Computed values

| compound | symmetry | theory | dense L/S contrast of the mask [%] | best focus (BF) difference between two pitches on the photomask [nm] |
|---|---|---|---|---|
| Al2MgSi2 | P-3m1 | Meep, on r2SCAN | 92.1 | 17.0 |
| CuRb2Sb | Cmcm | Meep, on r2SCAN+rVV10 with the gap of HSE06 | 94.8 | 14.2 |